Calculated properties

formula	space group	method	remark	E$_{form}$ [eV/atom]	expt.
orthorhombic Ga$_{3}$AlP$_{3}$Sb	Pmm2	PBE	-	-0.36	-
tetragonal NaLiBr$_{2}$	P4/mmm	PBEsol	-	-1.65	-
rhombohedral KCoAsO$_{4}$	R$\bar{3}$	PBE+U	-	-1.82	-
rhombohedral AuZn$_{3}$SbO$_{6}$	R$\bar{3}$c	SevenNet-l3i5 (machine-learned potential)	-	-0.98	-
rhombohedral Cd$_{2}$Zn$_{3}$S$_{4}$Se	R3m	PBE	doubtful: it includes the strain energy of another functional's geometry	-0.70	-
cubic Ag$_{2}$CoAl	Fm$\bar{3}$m	PBE	-	0.17	-
orthorhombic KScNb$_{2}$O$_{6}$	Amm2	r²SCAN	doubtful: it includes the strain energy of another functional's geometry	-2.77	-
trigonal HfSiCSn	P3m1	rVV10	-	0.39	-
Ge2Sc2S2Te3	Cm	PBE	-	-0.78	-
trigonal Sc$_{3}$InGa$_{2}$N$_{6}$	P3m1	PET-OMAD-S (machine-learned potential)	-	-1.05	-
rhombohedral PrMn$_{3}$B$_{4}$O$_{12}$	R32	PBE+U	-	-2.65	-
BaSi2	Pnma	PBEsol	-	-0.38	formation enthalpy = -36.6 kcal/mol (298 K)